Calculated properties

tetragonal Sr₃Mg₂ [P4/mmm], neutral Vac_Sr defect (site 1 of 4), supercell size: 40 atoms
functional: r2SCAN meta-GGA
density of electronic states g(E) within roughly 0.4 eV on either side of the Fermi level: 0.981 states/eV per atom

(112̄0) rhombohedral CdZn₂S₃ surface [R3m], 5.8 Å slab
functional: r2SCAN+D4
surface energy per unit area: 0.58 J/m^2

tetragonal V₂CrCo [P4/mmm]
functional: r2SCAN meta-GGA
remark: doubtful
unit-cell edge length a: 2.908 Å
lattice parameter c: 5.722 Å

(110) cubic TiTaMoRh surface [F4̄3m], 6.6 Å slab
functional: r2SCAN meta-GGA
density of electronic states g(E) within roughly 0.2 eV on either side of the Fermi level: 0.818 states/eV per atom

tetragonal RuAl₂ [I4/mmm]
functional: PBEsol+DMFT
maximum long-time d-shell magnetic moment in the paramagnetic phase: 0.000 Bohr magnetons
instantaneous d-shell moment (maximum over sites): 1.382 Bohr magnetons

double perovskite Ca₂NiWO₆, Mn_Ni defect, substituted fraction x = 1/4
functional: r2SCAN+rVV10
net spin magnetic moment per cell: 11 Bohr magnetons
maximum site-projected spin moment: 4.194 Bohr magnetons

(100) monoclinic Hf₂Te surface [C2/m], 15.1 Å slab
functional: DFT (PBEsol)
density of electronic states g(E) within roughly 0.2 eV on either side of the Fermi level: 0.764 states/eV per atom

tetragonal BePbSb₂ [I4̄2d]
functional: r2SCAN meta-GGA
ΔH_f: 0.05 eV atom⁻¹

Ti2PdNi2 [P4/mbm]
functional: EAM (force field)
cell volume per atom: 14.9 Å^3/atom

Sc3NiGa2Al3 [P31m]
functional: AM05
density of electronic states g(E) within roughly 0.4 eV on either side of the Fermi level: 0.346 states/eV per atom

(110) monoclinic MgAu₈Ga₂ surface [C2/m], 7.7 Å slab
functional: DFT (PBEsol)
vacuum work function: 5.00 eV

tetragonal SrRuZnP [P4/nmm], neutral Vac_Sr defect, 32-atom simulation cell, with respect to the elemental phases
functional: PET-MAD-S 1.6 (machine-learned potential)
ΔE_f: 2.57 eV

monoclinic Zn₃Hg₃Se₄Te₂ [Cm]
functional: r2SCAN meta-GGA
average bond length from Hg to its 4 closest atoms: 2.727 Å
average bond length from Zn to its 4 closest atoms: 2.537 Å

rhombohedral Sc₃Pd₄Ag [R3̄m], Ni_Pd defect (next to 3 Ag, 6 Pd and 5 Sc), substituted fraction x = 1/16
functional: DFT (PBEsol)
substitution energy E_sub: 0.82 eV

tetragonal TiPt₂Al [P4/mmm], neutral Vac_Ti defect, 32-atom simulation cell, with respect to the elemental phases
functional: optB88-vdW
remark: doubtful: it includes the strain energy of another functional's geometry
ΔE_f: 2.01 eV

tetragonal CaSn₂S₃ [I4/mmm]
functional: optB88-vdW
θ_D from the mean sound velocity: 318.8 K